Simulation summary

According to ωB97X-D3(BJ), gaseous SF4Cl (name: chlorotetrafluorosulfur) has a ∠(F–S–F)_max of 177 deg.
At the ωB97X-D3(BJ) level, gaseous SF4Br⁻ (singlet, anion of: bromotetrafluorosulfur) shows a ∠(F–S–F)_max of 171 deg.